Simulation summary

r2SCAN+D3(BJ) predicts that Hf<sub>3</sub>S<sub>5</sub>Se<sub>3</sub>Zr (Cm, monoclinic) ((100) plane strained biaxially by +1%, remaining dimensions unchanged) has a nearest-neighbor distance averaged over all atoms of 2.582 Å, a minimum distance from Zr to its nearest neighbors of 2.563 Å and a longest Zr–X distance (X = first-shell neighbor) of 2.694 Å.
PET-OMat-S (machine-learned potential) gives Al<sub>2</sub>Ga (P-3m1, trigonal) a wavenumber of the lowest-lying optical phonon at the Brillouin zone centre (negative if imaginary) of 60.41 cm-1.
PBEsol predicts that hcp Ir (P63/mmc) (+2% biaxial strain in the (0001) plane, other dimensions held) has an electronic density of states near the Fermi level (within about 0.2 eV) of 1.272 states/eV per atom, an energy relative to the unstrained structure of 28.96 meV/atom and a mean in-plane stress (negative in compression) of 15.64 GPa.
PET-OMat-S+D3(BJ) (machine-learned potential) predicts that Mo<sub>3</sub>S<sub>8</sub>W (Imm2, orthorhombic) ((010) biaxial strain, ε = +0.5%) has an energy relative to the unstrained structure of 0.783 meV/atom and a mean in-plane stress (negative in compression) of 1.367 GPa.
MACE-MPA-0 (machine-learned potential) predicts that PbCaTi2O6 (I-42m) (remark: without LO-TO splitting) has a top zone-centre optical mode of 777 cm-1.
PBE gives AlAs<sub>2</sub>Ga<sub>5</sub>P<sub>4</sub> (P3m1, trigonal) (under uniaxial strain of -1.6% in the [11-20] direction) a cell length a of 3.946 Å, a lattice parameter c of 19.67 Å, a volumetric mass density of 4.107 g cm⁻³, a nearest-neighbor distance averaged over all atoms of 2.367 Å, a minimum distance from Al to its nearest neighbors of 2.408 Å and a longest Al–X distance (X = first-shell neighbor) of 2.533 Å.
WC predicts that a 2D sheet of HfNbSe<sub>6</sub>Zr (under an in-plane biaxial strain of +0.75%) has a computed E<sub>g</sub> of 0.0 eV.
GFN1-xTB (tight binding) gives GeSi (C2/m, monoclinic) ((100) biaxial strain, ε = -0.75%) a computed E<sub>g</sub> of 0.3 eV. As measured, Si0.5Ge0.5 (alloy, amorphous) has an optical gap of 1.43 eV (film, hydrogenated a-Si,Ge:H, about 50 at.% Ge, magnetron sputtered, Tauc plot).
PBE gives Sn4SiGe5 (Imm2) (+1.5% uniaxial strain along [010]) a cell volume per atom of 29 Å³ per atom.
PBE predicts that B<sub>2</sub>Ba<sub>2</sub>HgO<sub>6</sub> (R-3m, rhombohedral) (at 4 GPa) has a cell volume per atom of 14 Å³ per atom.
SevenNet-0+D3(BJ) (machine-learned potential) gives O<sub>6</sub>Pb<sub>2</sub>SnZr (Cm, monoclinic) ((001) biaxial strain, ε = +1.2%) an energy relative to the unstrained structure of 2.858 meV/atom and a mean in-plane stress (negative in compression) of 2.631 GPa.
PBEsol gives AlInN<sub>2</sub> (P3m1, trigonal) (lattice parameters set to ScAlN<sub>2</sub> values) a computed E<sub>g</sub>^dir of 0.956 eV. As measured, Al0.5In0.5N (alloy, wurtzite, P63mc) has an optical gap of 2.56 eV (film, sputtered on sapphire, degenerate n-type 10^20-10^21 cm-3, Burstein-Moss shifted).
r2SCAN predicts that CeO<sub>6</sub>Th<sub>2</sub> (Immm, orthorhombic) (under uniaxial strain of +0.8% in the [001] direction) (remark: doubtful) has a hole effective mass (harmonic mean over directions) of 1.302 m_e.
PBEsol predicts that LaBCO (Ba<sub>2</sub>LaCu<sub>3</sub>O<sub>7</sub>) (Pmmm, orthorhombic) (under uniaxial strain of +1% in the [001] direction) (remark: doubtful) has an electronic density of states near the Fermi level (within about 0.4 eV) of 0.336 states/eV per atom and a uniaxial tensile stress (negative in compression) of 1.350 GPa.
MS2 predicts that a 2D sheet of Ge<sub>4</sub>S<sub>5</sub>Se<sub>3</sub> (lattice parameters set to Sn<sub>4</sub>S<sub>5</sub>Se<sub>3</sub> values) (remark: doubtful) has an E<sub>vac</sub> − E<sub>VBM</sub> of 6.5 eV.
rigid-ion Morse (force field) gives O<sub>8</sub>Ti<sub>3</sub>Zr (Cmmm, orthorhombic) (shear strain of +3% between the [100] and [010] directions) an energy relative to the unstrained structure of 2.466 meV/atom and a shear stress τ of 2.389 GPa.